First-principles data

rutile-structured TiO2 with Ti-site co-substitution of 1 Al and 1 Ta per 8-f.u. supercell, (101) epilayer commensurately strained on RuO2, most stable atomic arrangement identified, sp. gr. P1, crystallographic axes of ideal rutile
functional: PBEsol on r2SCAN+rVV10 geometries
remark: not checked against measurements; for one orientation of the dopants
mean Born dynamical charge of titanium in the a direction: 6.21 e
average Born dynamical charge of Ti along b: 5.93 e
Born effective charge along c averaged over all Ti ions: 6.93 e
mean Born dynamical charge of aluminum in the a direction: 3.66 e
average Born dynamical charge of Al along b: 3.55 e
Born effective charge along c averaged over all Al ions: 4.19 e

perovskite BaTiO3:Hf (7 Hf_Ti per 8 f.u.), one quasi-random cell, stress-free, space group Pm-3m, pseudocubic axes a ≤ b ≤ c
functional: PBEsol on r2SCAN+rVV10 geometries
remark: not checked against measurements
mean Born dynamical charge of titanium in the a direction: 6.23 e
average Born dynamical charge of Ti along b: 6.23 e
Born effective charge along c averaged over all Ti ions: 6.23 e
mean Born dynamical charge of oxygen in the a direction: -2.93 e
average Born dynamical charge of O along b: -2.93 e
Born effective charge along c averaged over all O ions: -2.93 e

8-formula-unit anatase TiO2 cell containing 4 Al_Ti and 2 oxygen vacancies (V_O), lowest-energy configuration found, zero stress, space group P1, axes of the ideal anatase cell with a ≤ b
functional: PBEsol on r2SCAN+rVV10 geometries
remark: not checked against measurements; the anatase cell is probably only metastable; the anatase cell is partly reconstructed
mean Born dynamical charge of titanium in the a direction: 4.14 e
average Born dynamical charge of Ti along b: 4.43 e
Born effective charge along c averaged over all Ti ions: 5.38 e
mean Born dynamical charge of aluminum in the a direction: 3.37 e
average Born dynamical charge of Al along b: 3.04 e
Born effective charge along c averaged over all Al ions: 3.18 e

16-formula-unit anatase TiO2 cell containing 1 substitutional Ga_Ti and 1 interstitial Li_i, lowest-energy configuration found, zero stress, space group C2, axes of the ideal anatase cell with a ≤ b
functional: PBEsol on r2SCAN+rVV10 geometries
remark: not checked against measurements
mean Born dynamical charge of titanium in the a direction: 6.43 e
average Born dynamical charge of Ti along b: 6.43 e
Born effective charge along c averaged over all Ti ions: 5.61 e
mean Born dynamical charge of gallium in the a direction: 3.91 e
average Born dynamical charge of Ga along b: 3.91 e
Born effective charge along c averaged over all Ga ions: 3.88 e

anatase TiO2 with 1 Al for Ti and 1 Cl for O in 16 formula units, lowest arrangement found, stress-free, space group P1, the ideal anatase cell's axes a ≤ b
functional: PBEsol on r2SCAN+rVV10 geometries
remark: not checked against measurements
mean Born dynamical charge of titanium in the a direction: 6.44 e
average Born dynamical charge of Ti along b: 6.16 e
Born effective charge along c averaged over all Ti ions: 5.59 e
mean Born dynamical charge of aluminum in the a direction: 3.65 e
average Born dynamical charge of Al along b: 3.71 e
Born effective charge along c averaged over all Al ions: 3.46 e

rutile modification of TiO2, (111) layer locked in plane to the WO2 lattice, C2/c space group, parent rutile cell with b ≥ a
functional: PBEsol on r2SCAN+rVV10 geometries
remark: not checked against measurements
mean Born dynamical charge of titanium in the a direction: 5.37 e
average Born dynamical charge of Ti along b: 5.37 e
Born effective charge along c averaged over all Ti ions: 7.29 e
mean Born dynamical charge of oxygen in the a direction: -2.69 e
average Born dynamical charge of O along b: -2.69 e
Born effective charge along c averaged over all O ions: -3.65 e

rutile TiO2 with 2 Al for Ti and 2 Sb for Ti in 8 formula units, lowest arrangement found, stress-free, space group Cmmm, the ideal rutile cell's axes a ≤ b
functional: PBEsol on r2SCAN+rVV10 geometries
remark: not checked against measurements
mean Born dynamical charge of titanium in the a direction: 4.70 e
average Born dynamical charge of Ti along b: 4.70 e
Born effective charge along c averaged over all Ti ions: 7.40 e
mean Born dynamical charge of aluminum in the a direction: 3.79 e
average Born dynamical charge of Al along b: 3.79 e
Born effective charge along c averaged over all Al ions: 3.38 e

rutile TiO2, (111) film at -0.5% biaxial strain, space group C2/m, the ideal rutile cell's axes a ≤ b
functional: PBEsol on r2SCAN+rVV10 geometries
remark: not checked against measurements
mean Born dynamical charge of titanium in the a direction: 6.33 e
average Born dynamical charge of Ti along b: 6.33 e
Born effective charge along c averaged over all Ti ions: 7.63 e
mean Born dynamical charge of oxygen in the a direction: -3.16 e
average Born dynamical charge of O along b: -3.16 e
Born effective charge along c averaged over all O ions: -3.81 e